First-principles data

AlGa₃N₃P (space group Cm), (010) slab, 5.0 Å film by r²SCAN => CBM depth below vacuum 3.82 eV